Relaxed structures from a DFT study of CoCp(CO)2 adsorbed on fluorinated α-Al2O3(0001), with 15.3 bridging F per nm²

They can include metastable forms and reference structures, such as a clean host or a free molecule. Learned potentials proposed many of the starting structures, and made any amorphous part.

A slab (Al42C7CoF42H5O44), relaxed in r2SCAN+rVV10 with the first 28 atoms held:
141
Lattice="12.5758 0 0 -6.2879 10.891 0 0 0 27" pbc="T T F"
F 10.91 0.639 5
F 1.387 1.123 5.001
F 3.873 1.349 5.001
F 6.419 2.195 5.001
F 9.472 2.679 5
F -0.618 2.905 5
F 1.928 3.751 5
F 4.981 4.235 5
F 7.466 4.461 5
F -2.563 5.307 5
F 0.489 5.791 5
F 2.975 6.017 5
F 5.521 6.863 5
F -4.002 7.347 5
F -1.516 7.573 5
F 1.03 8.419 5.001
F 4.082 8.903 5
F 6.568 9.129 5
F -3.462 9.975 5
F -0.409 10.459 5
F 2.077 10.684 5
Al 5.391 1.038 5.824
Al 0.899 2.593 5.824
Al 8.984 4.149 5.824
Al 4.492 5.705 5.824
Al 0.001 7.261 5.824
Al -4.49 8.817 5.824
Al 3.594 10.373 5.824
Al 2.696 0.519 6.153
Al 10.78 2.075 6.152
Al 6.288 3.631 6.153
Al 1.797 5.186 6.152
Al -2.693 6.743 6.152
Al 5.39 8.298 6.152
Al 0.899 9.854 6.153
O 4.28 0.076 7.066
O 6.779 0.556 7.066
O 9.605 0.924 7.066
O -0.212 1.631 7.065
O 2.287 2.111 7.066
O 5.114 2.48 7.067
O 7.873 3.188 7.066
O 10.371 3.668 7.066
O 0.622 4.035 7.065
O 3.382 4.744 7.066
O 5.88 5.224 7.066
O 8.706 5.592 7.065
O -1.11 6.3 7.065
O 1.389 6.78 7.065
O 4.216 7.148 7.066
O 6.975 7.856 7.066
O -3.103 8.336 7.066
O -0.276 8.704 7.066
O 2.484 9.411 7.066
O 4.982 9.891 7.066
O -4.768 10.259 7.066
Al 0.001 0 7.88
Al 8.085 1.556 7.88
Al 3.594 3.112 7.884
Al -0.897 4.668 7.882
Al 7.187 6.224 7.879
Al 2.696 7.779 7.882
Al -1.795 9.336 7.883
Al 5.39 1.038 8.427
Al 0.901 2.594 8.425
Al 8.984 4.149 8.424
Al 4.492 5.704 8.425
Al 0.001 7.261 8.426
Al -4.49 8.818 8.426
Al 3.592 10.371 8.425
O 8.362 0.113 9.243
O 11.188 0.481 9.242
O 1.111 0.961 9.243
O 3.872 1.669 9.243
O 6.698 2.039 9.243
O 9.196 2.515 9.239
O -0.621 3.224 9.239
O 2.209 3.594 9.239
O 4.707 4.073 9.242
O 7.464 4.78 9.243
O -2.286 5.15 9.241
O 0.213 5.629 9.24
O 2.973 6.338 9.239
O 5.799 6.706 9.242
O 8.299 7.184 9.243
O -1.52 7.893 9.241
O 1.308 8.262 9.242
O 3.807 8.741 9.243
O 6.565 9.447 9.243
O -3.184 9.818 9.243
O -0.684 10.297 9.242
Al 2.697 0.52 10.165
Al 10.78 2.074 10.151
Al 6.288 3.631 10.163
Al 1.801 5.186 10.158
Al -2.692 6.743 10.159
Al 5.389 8.298 10.163
Al 0.898 9.853 10.166
Al 0.002 0 10.475
Al 8.084 1.555 10.474
Al 3.593 3.112 10.483
Al -0.895 4.668 10.481
Al 7.185 6.225 10.473
Al 2.693 7.778 10.48
Al -1.795 9.335 10.479
F 7.058 0.403 11.313
F 9.6 1.245 11.313
F -0.49 1.468 11.314
F 2.562 1.955 11.308
F 5.112 2.799 11.312
F 7.605 3.026 11.312
F -1.937 3.51 11.297
F 0.625 4.344 11.295
F 3.114 4.588 11.303
F 6.163 5.069 11.314
F 8.7 5.91 11.315
F -1.386 6.138 11.306
F 1.665 6.62 11.307
F 4.21 7.466 11.311
F 6.701 7.691 11.312
F -2.826 8.178 11.311
F -0.28 9.023 11.309
F 2.211 9.249 11.311
F 5.261 9.738 11.313
F -4.774 10.578 11.313
F -2.283 10.803 11.313
H 9.334 4.501 13.369
H 10.634 2.166 13.67
O 0.05 7.198 13.887
O 1.907 3.489 13.962
C 0.868 3.905 14.229
C 9.869 4.172 14.246
C -0.242 6.124 14.182
C 10.547 2.951 14.404
Co -0.678 4.528 14.631
C -2.517 4.929 15.453
H -2.893 5.925 15.629
C -1.431 2.943 15.716
H -0.826 2.146 16.119
C -1.765 4.15 16.376
H -1.47 4.442 17.371

A slab (Al42C7CoF42H5O44), relaxed in r2SCAN+rVV10 with the first 28 atoms held:
141
Lattice="12.5758 0 0 -6.2879 10.891 0 0 0 27" pbc="T T F"
F 10.91 0.639 5
F 1.387 1.123 5.001
F 3.873 1.349 5.001
F 6.419 2.195 5.001
F 9.472 2.679 5
F -0.618 2.905 5
F 1.928 3.751 5
F 4.981 4.235 5
F 7.466 4.461 5
F -2.563 5.307 5
F 0.489 5.791 5
F 2.975 6.017 5
F 5.521 6.863 5
F -4.002 7.347 5
F -1.516 7.573 5
F 1.03 8.419 5.001
F 4.082 8.903 5
F 6.568 9.129 5
F -3.462 9.975 5
F -0.409 10.459 5
F 2.077 10.684 5
Al 5.391 1.038 5.824
Al 0.899 2.593 5.824
Al 8.984 4.149 5.824
Al 4.492 5.705 5.824
Al 0.001 7.261 5.824
Al -4.49 8.817 5.824
Al 3.594 10.373 5.824
Al 2.696 0.52 6.153
Al 10.78 2.075 6.153
Al 6.289 3.63 6.153
Al 1.798 5.186 6.153
Al -2.694 6.742 6.152
Al 5.39 8.298 6.152
Al 0.9 9.855 6.152
O 4.28 0.077 7.065
O 6.779 0.556 7.066
O 9.605 0.924 7.066
O -0.212 1.632 7.066
O 2.287 2.112 7.067
O 5.113 2.48 7.066
O 7.874 3.188 7.066
O 10.372 3.668 7.066
O 0.622 4.036 7.066
O 3.382 4.744 7.067
O 5.88 5.224 7.066
O 8.707 5.592 7.066
O -1.11 6.3 7.066
O 1.388 6.779 7.066
O 4.215 7.148 7.066
O 6.975 7.855 7.066
O -3.103 8.335 7.065
O -0.276 8.703 7.065
O 2.484 9.411 7.066
O 4.982 9.891 7.066
O -4.768 10.259 7.066
Al 0.001 0.001 7.88
Al 8.086 1.556 7.885
Al 3.594 3.112 7.886
Al -0.897 4.667 7.881
Al 7.187 6.223 7.881
Al 2.696 7.779 7.88
Al -1.796 9.336 7.876
Al 5.392 1.039 8.425
Al 0.9 2.594 8.426
Al 8.984 4.148 8.426
Al 4.492 5.704 8.427
Al 0.001 7.26 8.425
Al -4.491 8.816 8.424
Al 3.595 10.373 8.425
O 8.364 0.113 9.24
O 11.19 0.482 9.242
O 1.112 0.959 9.241
O 3.871 1.669 9.241
O 6.7 2.038 9.24
O 9.198 2.517 9.243
O -0.621 3.224 9.243
O 2.206 3.594 9.244
O 4.706 4.073 9.243
O 7.464 4.782 9.241
O -2.285 5.15 9.243
O 0.214 5.629 9.243
O 2.972 6.337 9.242
O 5.799 6.707 9.243
O 8.3 7.186 9.244
O -1.521 7.891 9.241
O 1.308 8.262 9.239
O 3.808 8.741 9.242
O 6.566 9.447 9.243
O -3.185 9.817 9.239
O -0.684 10.294 9.236
Al 2.696 0.52 10.157
Al 10.78 2.074 10.165
Al 6.29 3.63 10.161
Al 1.799 5.186 10.164
Al -2.694 6.742 10.162
Al 5.391 8.298 10.163
Al 0.902 9.855 10.154
Al 0.001 0 10.474
Al 8.085 1.556 10.485
Al 3.595 3.112 10.488
Al -0.897 4.667 10.477
Al 7.187 6.223 10.477
Al 2.696 7.78 10.475
Al -1.794 9.339 10.467
F 7.045 0.395 11.295
F 9.603 1.238 11.31
F -0.482 1.467 11.311
F 2.557 1.952 11.304
F 5.116 2.791 11.305
F 7.602 3.03 11.306
F -1.925 3.513 11.312
F 0.617 4.357 11.313
F 3.109 4.586 11.308
F 6.158 5.069 11.31
F 8.702 5.916 11.313
F -1.383 6.138 11.313
F 1.665 6.628 11.311
F 4.21 7.468 11.312
F 6.702 7.692 11.313
F -2.818 8.186 11.317
F -0.28 9.014 11.302
F 2.207 9.247 11.311
F 5.263 9.736 11.313
F -4.772 10.574 11.313
F -2.282 10.805 11.302
H -0.893 8.685 13.646
H -3.401 9.669 13.674
O 3.691 2.862 13.902
O 7.564 1.438 13.955
C 6.528 1.027 14.245
C 4.209 1.881 14.213
C -1.361 9.237 14.445
C -2.669 9.748 14.463
Co 4.985 0.431 14.692
C -0.729 9.614 15.683
C -2.854 10.437 15.714
H 2.536 0.063 16.013
H 0.29 9.388 15.955
C -1.669 10.316 16.484
H -1.498 10.718 17.469
